First-principles data

formula & system & theory & remark & In 3d5/2 relative binding energy (substrate line set to zero) [eV] & In 3d5/2 initial-state shift vs. the substrate line [eV] & final-state relaxation term in BE(In 3d5/2) − BE(substrate In 3d5/2) [eV] \\
\hline
bare InP(110) & surface In atom (bonded to 3 P, and to N of the adsorbate; 0.4 Å below the adsorbate-free surface's top heavy atom) beside intact adsorbed pyridine, coverage 0.68 per nm² & r²SCAN ΔSCF on r²SCAN+rVV10 geometries & its lab check passed, but had no case like this & 0.01 & -0.21 & 0.22 \\